{"formula": "AlEt3 adsorbed on fluorinated β-Ga2O3(010), with 2.9 terminal F and 8.7 bridging F per nm²", "case": "coverage 0.73 per nm², intact", "xc": "rev-vdW-DF2//r²SCAN+rVV10", "remark": "not checked against measurements; partly dissociated, with a bond stretched by over 18%; counts from the monomer, though the vapour can be largely dimers; the surface is metastable, as it has a lower form; at best metastable, as a reacted form is lower in r2SCAN+rVV10; a bond of the surface opens", "energy of adsorption, negative when adsorption is favorable [eV]": -2.69}
{"formula": "amorphous Ga-Zn mixed oxide with a molar Ga-to-Zn ratio of 5:1", "case": "O atom (neighbours Ga at 1.85 Å (which has 4 O), Ga at 1.87 Å (4 O), Ga at 2.03 Å (4 O); 2.97 Å from the defect) at an O vacancy (charge +2; the missing O was bonded to 3 Ga and 1 Zn; nearest metals Ga at 1.9 Å, Zn at 2.4 Å, Ga at 2.4 Å, Ga at 2.5 Å and Ga at 3.2 Å), 1 eV broadening, energy scale calibrated to ZnO's measured peak", "xc": "LAK with a full core hole on r²SCAN geometries", "remark": "such values missed their lab check; a learned potential made the glass", "O K-edge absorption threshold (taken at a cross-section of 0.25 Mb) [eV]": 531.97, "O K-edge XAS centroid (528–548 eV) [eV]": 538.96, "oxygen K-edge absorption peak energy (1st of 5 peaks) [eV]": 532.9, "O K-edge absorption peak energy (2nd of 5 peaks) [eV]": 537.0, "O K-edge absorption peak energy (3rd of 5 peaks) [eV]": 540.9, "X-ray absorption peak energy Ep (O K edge, 4th of 5 peaks) [eV]": 542.9}
{"formula": "subsurface F interstitial at the Si-terminated NiSi2(111) surface", "case": "the most weakly bound atom of an adsorbed layer of 9.8 F atoms/nm² (5 per cell), with the others left on the surface, most stable site up to 2.58 Å deep", "xc": "rev-vdW-DF2", "F vibrational frequency (lowest of three modes, frozen lattice) [1/cm]": 148, "wavenumber ν̃ of the second highest of three localised fluorine vibrations in a static lattice [1/cm]": 247, "highest of the three F normal-mode frequencies in a rigid host [1/cm]": 499}
{"formula": "amorphous In-Ga mixed oxide with a molar In-to-Ga ratio of 2:1", "case": "Ga atom (bonded to 5 O at 1.84 to 2.16 Å), defect-free, quenched sample 3", "xc": "r2SCAN", "remark": "such values missed their lab check; a learned potential made the glass", "⁷¹Ga quadrupole coupling constant (C_Q) [MHz]": -26.4, "asymmetry parameter η of the electric field gradient tensor": 0.26}
{"formula": "cubic Ga3AlP4", "sg": "P-43m, No. 215", "case": "nickel interstitial (Ni_i), an ordered alloy", "xc": "DD-RSH-CAM", "remark": "this charge state isn't settled", "Ni–P nearest-neighbour bond length for charge +2 [angstrom]": 2.35, "Ni–P nearest-neighbour bond length for charge +1 [angstrom]": 2.40, "Ni–P nearest-neighbour bond length for charge -1 [angstrom]": 2.40}
{"formula": "amorphous InGaZnO4 generated with a cooling rate of 3 K/ps", "case": "O atom (neighbours Zn at 1.98 Å (which has 4 O), In at 2.08 Å (5 O), In at 2.13 Å (5 O), In at 2.54 Å (4 O); 3.09 Å from the defect) at an O vacancy (charge 0; the missing O was bonded to 3 In; nearest metals In at 1.9 Å, In at 2.0 Å, In at 2.1 Å, Zn at 2.9 Å and Ga at 3.4 Å), 1 eV broadening, energy scale calibrated to ZnO's measured peak", "xc": "r²SCAN with a full core hole", "remark": "such values missed their lab check; a learned potential made the glass", "O K-edge absorption threshold (taken at a cross-section of 0.25 Mb) [eV]": 531.13, "O K-edge XAS centroid (528–548 eV) [eV]": 538.17, "oxygen K-edge absorption peak energy (1st of 4 peaks) [eV]": 532.4, "O K-edge absorption peak energy (2nd of 4 peaks) [eV]": 535.1, "O K-edge absorption peak energy (3rd of 4 peaks) [eV]": 537.6, "X-ray absorption peak energy Ep (O K edge, 4th of 4 peaks) [eV]": 541.4}
{"formula": "amorphous In-Zn mixed oxide with a molar In-to-Zn ratio of 5:1", "case": "O atom (neighbours Zn at 2.08 Å (which has 4 O), In at 2.09 Å (5 O), In at 2.17 Å (5 O), In at 2.37 Å (6 O)), defect-free, quenched sample 1, 1 eV broadening, energy scale calibrated to ZnO's measured peak", "xc": "r²SCAN with a full core hole", "remark": "not checked against measurements; a learned potential made the glass", "cross section at the 1st of 3 maxima in the O K-edge NEXAFS spectrum [Mb]": 1.22, "oxygen K-edge photoabsorption cross section at peak 2 of 3 [Mb]": 0.87, "O K-edge XANES peak cross-section (peak 3 of 3) [Mb]": 0.36}
{"formula": "pristine AlN(10-10)", "case": "ordered monolayer of the carboxylic acid C12H25NO2 (R-COOH → RCOO* + H*, R = 11-aminoundecyl, H* on a surface anion)", "xc": "rev-vdW-DF2", "remark": "not checked against measurements; a small difference, which magnifies errors", "differential reaction energy per molecule from 2.59 to 3.24 molecules/nm² (negative = favorable) [eV]": -5.6, "differential reaction energy per molecule from 3.24 to 4.32 molecules/nm² (negative = favorable) [eV]": -3.1}
{"formula": "a Si dangling bond (backed by two Si and one O) with added O near the interface of HfO2/SiO2 on Si(001)", "case": "0.6 Å into the Si from interface 1, the upper (001) face of Si against SiO2", "xc": "r2SCAN", "remark": "one site in one model; the site was built around H, so may be tight; a lower structure may be missing; the passivant also bonds to other atoms; the defect moves or rebonds away from this site; not checked against measurements", "ΔE_pass (molecular O2 reference, EF at Si midgap, negative if exothermic) [eV]": -3.91, "ΔE_pass for H2O → H2 passivation (exothermic < 0), EF at midgap of Si [eV]": -1.43}
{"formula": "amorphous Al2O3 with 7.2 OH groups/nm²", "case": "C atom (in a molecule with no bond to the surface; bonded to H, 2 C and Mo; one of 12 alike) of intact adsorbed Mo(C6H6)2, coverage 0.90 per nm²", "xc": "PBEsol ΔSCF on r²SCAN+rVV10 geometries", "remark": "not checked against measurements; one small patch, and a learned potential made the glass; the surface is metastable, as it has a lower form", "core-level C 1s binding-energy shift (relative to C bonded to H, 2 C and Mo in gaseous Mo(C6H6)2) [eV]": -0.75}
{"formula": "Si0.5Ge0.5(100)-(2×1), with one H on each dimer atom", "case": "band of the N-C stretch of CH3 bonded to N (mixed with the C-C stretch of CH3 bonded to C; 3 modes per cell) at the reacting site after the step Si-H* + Hf(NEtMe)4 → Si-Hf(NEtMe)3* + HNEtMe, 1.2 nm² cell", "xc": "r²SCAN+rVV10", "remark": "not checked against measurements; one random arrangement of the alloy; the product may have lower forms", "infrared band strength per cell for out-of-plane polarisation [km/mol]": 8.6}
{"formula": "α-cristobalite SiO2(101) with 4.9 F per nm²", "case": "ligand transfer F* + BI3 → I* + BFI2, which hands I to a top Si atom (originally bonded to 3 O and 1 F), 1.63 nm² cell", "xc": "transition-state theory on ωB97M-V//r²SCAN+rVV10 with a CCSD(T) cluster correction", "remark": "r2SCAN+rVV10 missed its lab check on barriers", "log10 r (r in s⁻¹ per free site) from the gas phase at 1 Torr, 150 °C": -15.4, "log10 r (r in s⁻¹ per free site) from the gas phase at 1 Torr, 250 °C": -12.4, "log10 r (r in s⁻¹ per free site) from the gas phase at 1 Torr, 350 °C": -10.4, "log10 of the rate constant (s⁻¹) from the adsorbed state at 150 °C": -7.4, "log10 of the rate constant (s⁻¹) from the adsorbed state at 250 °C": -3.7, "log10 of the rate constant (s⁻¹) from the adsorbed state at 350 °C": -1.2}
{"formula": "O-substituted TiN(100) (5.6 O per nm² on N sites), initially bare", "case": "recoil ejection of TiO from the surface, kick along the outward normal to the group TiO as a whole with ligands that it shared with its neighbours, which has 3 Ti-N, 1 Ti-O and 4 O-Ti bonds to the surface and whose Ti lies 0.27 Å below the highest atom, 0.71 nm² cell at 0 K", "xc": "r2SCAN", "remark": "not checked against measurements", "single-point removal energy of neutral TiO with no geometry optimization [eV]": 11.72}
{"formula": "polar tetragonal (P4mm) BaTiO3(001) slab between the (001) faces of two short-circuited platinum electrodes", "case": "17 cation planes thick, ending in TiO2, fcc Pt strained to fit the film, abrupt single-domain model, with Al in place of all the outermost cations at its top interface, polarized toward the top interface", "xc": "TASK on r²SCAN+rVV10 geometries", "remark": "the same calculation in HSE06 missed its lab check; carriers spilled into the film in r2SCAN+rVV10, so barriers and fields reflect a pinned band edge, not the interface", "electron Schottky barrier height with polarization pointing away from the interface [eV]": 0.47, "Schottky barrier for electrons ΦBn (P toward the contact) [eV]": -0.23, "hole barrier height for polarization directed away from the interface [eV]": 2.14, "hole Schottky barrier height with polarization pointing toward the interface [eV]": 2.84}
{"formula": "a shorted capacitor of polar (Pca21) Hf0.5Zr0.5O2 (111) between Pt(111) electrodes", "case": "10 cation planes thick, ordered alloy, fcc Pt strained to fit the film, abrupt single-domain model, polarization counted from cubic fluorite", "xc": "PBEsol with a finer k-mesh on r²SCAN+rVV10 geometries", "remark": "the same calculation in HSE06 missed its lab check; an electrode reconstructed", "electron Schottky barrier height with polarization pointing away from the interface [eV]": 2.13, "Schottky barrier for electrons ΦBn (P toward the contact) [eV]": 2.11, "hole barrier height for polarization directed away from the interface [eV]": 1.89, "hole Schottky barrier height with polarization pointing toward the interface [eV]": 1.91}
{"formula": "substitutional F on the O site in amorphous In-Ga-O (In:Ga = 3:1)", "case": "at an O site originally bonded to Ga at 1.89 Å, Ga at 1.98 Å, In at 2.15 Å, In at 2.45 Å", "xc": "r2SCAN", "remark": "a learned potential made the glass; not checked against measurements; one site in one model; includes a lasting rearrangement of the glass", "Fermi level, counted upwards from the conduction band minimum, at which the ion takes two electrons and parts into a neutral O vacancy and a distant ion (charge +1) [eV]": 1.32}
{"formula": "Si3Ge (P-4m2) with N on 0.694% of the Si sites (2.5×10²⁰ cm⁻³)", "case": "ordered alloy, periodic array of neutral dopants, site beside 4 Si, at the undoped r2SCAN lattice, site symmetry m, no spin-orbit coupling", "xc": "TASK on r²SCAN geometries", "remark": "not checked against measurements", "ΔEV on doping (host-core aligned) [eV]": -0.009, "Bloch character retained by the valence band edge [%]": 95, "VBM weight on N [%]": 0.6, "exchange splitting of the valence band maximum (minority minus majority spin) [eV]": -0.012, "host-core-aligned shift of the conduction band minimum (CBM) with doping [eV]": 0.008, "Bloch character retained by the conduction band edge [%]": 99}
{"formula": "bilayer of MoSiGeN4 (N-Si-N-Mo-N-Ge-N from the bottom) on MoSi2N4 with its upper layer shifted 1/6 of the cell's long diagonal from AbBcBbA AbBcBbA stacking", "case": "sites lettered from the bottom, anions in capitals, strained to a common lattice, AbBcBbA BcCaCcB is at 1/3", "xc": "r²SCAN+rVV10", "remark": "not checked against measurements", "E_rel vs. AbBcBbA BcCaCcB stacking [meV per unit cell]": 39.86, "interlayer separation measured between the facing planes of atoms [angstrom]": 3.257, "ΔV (top vacuum − bottom vacuum) [mV]": -554.1}
{"formula": "isolated slab of 7 cation layers cleaved from bulk α-Al2O3 (corundum, R-3c) along the (0001) plane", "case": "indexed on a 4.8 × 4.8 × 13.0 Å cell, 2×2 cell, bare, doped with 2 Ca for Al and 1 O vacancy per 78 Å² cell, dopants in the middle layers", "xc": "r²SCAN+rVV10", "remark": "not checked against measurements; includes a lasting rearrangement of the host", "mean Ca ECoN": 5.45, "average Ca–ligand distance in the first coordination shell [angstrom]": 2.220, "average Bader charge on the calcium atoms [e]": 1.56, "distance between the two closest Ca atoms [angstrom]": 4.01, "closest Ca-to-O-vacancy distance [angstrom]": 1.33, "average change in host bond vectors far from the dopant sites [angstrom]": 0.06}
{"formula": "amorphous Si3N4 with surface concentrations [F] = 4.3 nm⁻² and [NH] = 4.3 nm⁻²", "case": "etch step (*N)2(*NH)SiF + HF(g) → (*N)(*NH)SiF2 + *NH (HF breaking the Si-N back bond (to *N)), at the Si that starts bonded to F at 1.59, N at 1.69, N at 1.80 and N at 1.84 Å, whose 1.80 Å bond breaks, 1.16 nm² cell", "xc": "r²SCAN+rVV10", "remark": "this method missed its lab check on barriers; its edge-sharing tetrahedra may be unusually reactive; one patch of a glass that a learned potential made; one site of one small amorphous model; the surface is metastable, as it has a lower form", "barrier height ΔE‡ above the adsorbed pre-reaction complex [eV]": 1.16, "transition-state energy relative to the separated reactants [eV]": 0.66}
{"formula": "cubic scandium trialuminide", "sg": "Pm-3m, No. 221", "case": "hydrogen atoms inserted at random interstitial positions, 5.8 per 100 lattice sites, begun on the site that a DFT search chose", "xc": "LDA on PBEsol geometries", "remark": "the interstitials may not be on their most stable site", "per-interstitial energy change for a start instead from the site picked by a machine-learned interatomic potential [eV]": 0.05}
{"formula": "a-InGaZnO (In:Ga:Zn = 10:1:1)", "case": "O atom (neighbours In at 2.07 Å (which has 5 O), In at 2.08 Å (5 O), In at 2.17 Å (6 O); 2.62 Å from the defect) at an O vacancy (charge 0; the missing O was bonded to 3 In and 1 Zn; nearest metals In at 2.1 Å, In at 2.1 Å, Zn at 2.6 Å, In at 2.9 Å and Zn at 3.7 Å)", "xc": "LAK with a full core hole on r²SCAN geometries", "remark": "such values missed their lab check; a learned potential made the glass", "O K-edge absorption onset shift relative to the same atom without the defect [eV]": -0.66, "ΔE_centroid (O K-edge XAS, relative to the same atom without the defect) [eV]": -0.09}
{"formula": "the product complex of the gas-phase ligand exchange TaH2(CH3)Cl2 + SiH4 → TaH3Cl2 + SiH3CH3", "case": "singlet", "xc": "ωB97X-D3(BJ)", "relative entropy at 298 K and 1 bar (vs. separated reactants) [J/(mol K)]": -153.2, "additional inter-reactant Ta–Si bond distance [angstrom]": 2.64, "order of the additional tantalum-silicon bond between the two reacting species from Mayer analysis": 0.49, "additional inter-reactant Ta–H bond distance [angstrom]": 2.04, "order of the additional tantalum-hydrogen bond between the two reacting species from Mayer analysis": 0.25, "Hirshfeld fragment charge (first reactant) [e]": -0.16}
{"formula": "single In atom adsorbed on W(110)", "xc": "PBEsol", "remark": "the same calculation in r2SCAN+rVV10 missed its lab check on barriers", "activation energy for adatom hopping along the easiest direction [eV]": 0.273}
{"formula": "clean NiAl(110) surface", "case": "surface Al atom (bonded to 6 Ni and 2 Al, and to N of the adsorbate; 0.2 Å above the adsorbate-free surface's top heavy atom) beside intact adsorbed EtNH2, coverage 1.08 per nm²", "xc": "r²SCAN ΔSCF on r²SCAN+rVV10 geometries", "remark": "its lab check passed, but had no case like this", "ΔBE(Al 2p3/2) vs. the substrate peak [eV]": 0.31, "initial-state contribution to the Al 2p3/2 core-level shift relative to the substrate peak [eV]": 0.40, "Al 2p3/2 final-state shift vs. the substrate line [eV]": -0.09}
{"formula": "lone Nb adatom at a step of Ag(100) whose edge runs along a close-packed row", "xc": "transition-state theory on RPBE with r²SCAN+rVV10's prefactor", "remark": "the same calculation in r2SCAN+rVV10 missed its lab check on barriers; the adatom is metastable, as it's lower once it enters or rearranges the surface; the prefactor is assumed, and may be tenfold off", "Γex per path for step descent at 25 °C [s⁻¹]": 3.9e+08, "Γex per path for step descent at 100 °C [s⁻¹]": 2.3e+09, "Γex per path for step descent at 250 °C [s⁻¹]": 1.8e+10, "Γex per path for step descent at 400 °C [s⁻¹]": 5.6e+10}
{"formula": "GaN (hexagonal, P63mc) with 6.25% P occupancy on the N site (2.7×10²¹ cm⁻³)", "case": "periodic array of neutral dopants, at the undoped r2SCAN lattice, no spin-orbit coupling", "xc": "TASK on r²SCAN geometries", "remark": "not checked against measurements", "free carriers per dopant in the host bands": 0.00}
{"formula": "Al(CH3CH(CH2)CH3)(CH2CHCH2) adspecies on the Al-terminated (10-11) surface of Ni2Al3", "xc": "RPBE//rev-vdW-DF2", "remark": "the same calculation in rev-vdW-DF2 missed its lab check", "formation energy w.r.t. Al(s) + CH4(g) + H2(g) [eV]": 5.95}
{"formula": "ZrCl4 adsorbed on bare Ge(111), with adatoms and rest atoms (2×2)", "case": "coverage 0.60 per nm², intact", "xc": "r²SCAN+rVV10", "shortest bond from adsorbate Zr to surface Ge [angstrom]": 2.98, "largest Δd(Zr-Cl) on adsorption [angstrom]": 0.045}
{"formula": "SiGe (F-43m) with V on 6.25% of the Si sites (1.5×10²¹ cm⁻³)", "case": "ordered alloy, periodic array of neutral dopants, at the undoped r2SCAN lattice, no spin-orbit coupling", "xc": "TASK on r²SCAN geometries", "remark": "not checked against measurements", "penetration of the Fermi level into the valence band of the impurity-free host with as many holes in a uniform negative background [eV]": 0.499}
{"formula": "rhombohedral germanium monotelluride", "sg": "R3m, No. 160", "case": "polar rhombohedral structure, in compression along [2-1-10], other stresses relaxed", "xc": "HSE06 on r²SCAN geometries", "remark": "past the first instability in r2SCAN; on a coarse k-mesh that may miss the band edges", "band gap at the r2SCAN maximum stress [eV]": 0.00}
{"formula": "Ge–Ge bond oxidation in Ge(GeH3)3-GeH3 (a germanium cluster model) by H2O2 in aqueous solution", "case": "3 further explicit waters, etchant at 1 mol/L, one-step oxidation", "xc": "r²SCAN-D4/SMD//B3LYP-D4", "remark": "this method missed its lab check; the change with temperature is unreliable; another saddle is lower in this method; ωB97M-V's barriers for Ge and SiGe are far above those from measured etch rates", "log10 of the pseudo-first-order Eyring rate constant per bond in s⁻¹ at 80 °C and 1 mol/L etchant": -9.3}